DFT results

Q: What does r2SCAN+rVV10 give for a cubic SnTl6Br8(210) slab (Fm-3m, no. 225)?
A: The surface energy is 0.20 J/m2.

Q: What does HSE give for triclinic ReSn4Hg3Ag8Se16 (P1, no. 1)?
A: The computed least direct gap is 0.59 eV.